{"formula": "Mg at the Σ3 (111)[1-10] symmetric tilt grain boundary (coherent twin) in fcc Ir", "case": "substituting for Ir, 1.3 solute atoms per nm²", "xc": "LAK + Landauer transport", "remark": "the same calculation in r2SCAN missed its lab check on pure metals' clean boundaries; may not be converged", "specific resistance added to the clean boundary's [fΩ m²]": 0.119, "specific resistance [fΩ m²]": 0.219, "mean electron reflection probability [%]": 28.9, "Landauer conductance per area [×10¹⁵ S/m²]": 1.322}
{"formula": "Al at the Σ3 (112)[1-10] CTB in BCC W", "case": "substitutional at W site, 2.71 solute atoms/nm²", "xc": "PBEsol + spin-orbit coupling + Landauer transport", "remark": "the same calculation in r2SCAN missed its lab check on pure metals' clean boundaries; may not be converged", "specific resistance added to the clean boundary's [fΩ m²]": 0.4, "specific resistance [fΩ m²]": 1.59, "mean electron reflection probability [%]": 55.4, "Landauer conductance per area [×10¹⁵ S/m²]": 0.3484}
{"formula": "P at the Σ11 (113)[1-10] symmetric tilt grain boundary in bcc Mo", "case": "substituting for Mo, 1.01 solute atoms per nm²", "xc": "LAK + Landauer transport", "remark": "the same calculation in r2SCAN missed its lab check on pure metals' clean boundaries; may not be converged", "specific resistance added to the clean boundary's [fΩ m²]": 0.007, "specific resistance [fΩ m²]": 0.917, "mean electron reflection probability [%]": 51.9, "Landauer conductance per area [×10¹⁵ S/m²]": 0.5655}
{"formula": "Ta at the Σ27 (115)[1-10] symmetric tilt grain boundary in fcc Cu", "case": "substituting for Cu, 3.01 solute atoms per nm²", "xc": "LAK + Landauer transport", "remark": "the same calculation in r2SCAN missed its lab check on pure metals' clean boundaries; may depend on the cell's size; may not be converged", "specific resistance added to the clean boundary's [fΩ m²]": 0.332, "specific resistance [fΩ m²]": 0.456, "mean electron reflection probability [%]": 33.9, "Landauer conductance per area [×10¹⁵ S/m²]": 0.7439}